First-principles data

## 2H delafossite cuprous chromite, magnetic configuration: parallel
r2SCAN meta-GGA results
calculated band-gap energy: 1.67 eV
lab value: CuCrO2 (R-3m): band gap 3.2 eV

## monoclinic CaSnCl4 [C2/m], +3.6% isotropic strain within the (100) plane
rev-vdW-DF2 results
calculated band-gap energy: 2.85 eV

## tetragonal Cu9In2Ge [I4/mmm], I4/mmm site ordering, fraction of unlike pairs = 56%
DFT (PBEsol) results
mean atomic volume: 13.1 Å³ per atom

## TaCoSi [F-43m]
r2SCAN meta-GGA results
E_form: -0.62 eV atom⁻¹

## monoclinic BiSeBr (bismuth selenobromide) [P21/m]
r2SCAN+D3(BJ) results
calculated band-gap energy: 1.47 eV
lab value: BiSeBr (Pnma): optical gap 1.54 eV (light polarised E perpendicular to c)

## Zr4N4BrClI2 [C2]
r2SCAN+D3(BJ) results
configurational energy (Fmm2 ordering taken as zero): -8.900 meV atom⁻¹

## MnBiO [R-3m]
r2SCAN meta-GGA results
density ρ: 8.164 g/cm^3
nearest-neighbor distance averaged over all atoms: 2.425 angstrom
a: 3.393 angstrom
lattice parameter c: 34.27 angstrom
mean bond length between the Mn site and its 4 nearest neighbours: 2.047 angstrom

## orthorhombic In2CuTiS4 [Amm2], lattice parameters set to In2CuMnS4 values
DFT (PBEsol) results
magnetization M: 0.06 μB/atom

## rhombohedral Ba2Rh2Zn [R-3m]
PET-MAD-S 1.6 (machine-learned potential) results
E_form: -0.39 eV atom⁻¹

## tetragonal MnInAl2 [I4/mmm]
DFT (PBEsol) results
density ρ: 5.942 g/cm^3
nearest-neighbor distance averaged over all atoms: 2.759 angstrom
a: 3.901 angstrom
lattice parameter c: 8.214 angstrom
mean bond length between the In site and its 12 nearest neighbours: 2.808 angstrom

## triclinic Zr3Au3Zn3Al2Ga [P-1], lattice parameters set to Ti3Au3Zn3Al2Ga values
r2SCAN meta-GGA results
nearest-neighbor distance averaged over all atoms: 2.755 angstrom
mean bond length between the Zr site and its 12 nearest neighbours: 2.806 angstrom

## ScB2N3 [Amm2]
r2SCAN meta-GGA results
remark: doubtful
orientationally averaged effective hole mass (harmonic average): 1.566 m_0